{"formula": "gaseous ZrF2Cl2⁺", "case": "doublet, cation of: dichlorodifluorozirconium", "xc": "ωB97X-D3(BJ)", "ZPE [eV]": 0.177, "lowest harmonic frequency [cm⁻¹]": 86, "ω_max (harmonic) [cm⁻¹]": 758}
{"formula": "gaseous ScCl3(NCMe)", "case": "name: (acetonitrile)trichloroscandium", "xc": "ωB97X-D3(BJ)", "ZPE [eV]": 1.393}
{"formula": "gaseous PbO⁺", "case": "doublet, cation of: lead monoxide", "xc": "ωB97X-D3(BJ)", "ZPE [eV]": 0.038, "harmonic wave number ν̃_harm [cm⁻¹]": 606}
{"formula": "gaseous SF2⁻", "case": "doublet, anion of: sulfur difluoride", "xc": "ωB97X-D3(BJ)", "ZPE [eV]": 0.063}
{"formula": "gaseous Zn(NCO)2⁺", "case": "doublet, cation of: bis(isocyanato)zinc", "xc": "ωB97X-D3(BJ)", "ZPE [eV]": 0.679, "lowest harmonic frequency [cm⁻¹]": 29, "ω_max (harmonic) [cm⁻¹]": 2345}
{"formula": "gaseous YCl3(C2H4)⁻", "case": "doublet, anion of: trichloro(ethylene)yttrium", "xc": "ωB97X-D3(BJ)", "ZPE [eV]": 1.451}
{"formula": "gaseous AsOBr2⁺", "case": "singlet, rearranged, cation of: dibromooxoarsenic", "xc": "ωB97X-D3(BJ)", "ZPE [eV]": 0.143}
{"formula": "gaseous TaCl(OH)⁻", "case": "triplet, anion of: chloro(hydroxo)tantalum", "xc": "ωB97X-D3(BJ)", "remark": "a ground state's spin is unsure", "ZPE [eV]": 0.349, "lowest harmonic frequency [cm⁻¹]": 48, "ω_max (harmonic) [cm⁻¹]": 4073}
{"formula": "gaseous Si(NH2)(OMe)⁻", "case": "doublet, anion of: amido(methoxo)silicon", "xc": "ωB97X-D3(BJ)", "remark": "more diffuse functions might bind the anion more; the ion is at best metastable", "ZPE [eV]": 1.800}
{"formula": "gaseous Ni(CO)2(NH3)⁺", "case": "doublet, cation of: amminedicarbonylnickel", "xc": "ωB97X-D3(BJ)", "ZPE [eV]": 1.479}
{"formula": "gaseous BiBr2", "case": "name: bismuth dibromide", "xc": "ωB97X-D3(BJ)", "ZPE [eV]": 0.035}
{"formula": "gaseous Zr(vinyl)(OMe)3⁻", "case": "doublet, anion of: trimethoxo(vinyl)zirconium", "xc": "ωB97X-D3(BJ)", "remark": "the ion is at best metastable", "ZPE [eV]": 4.416}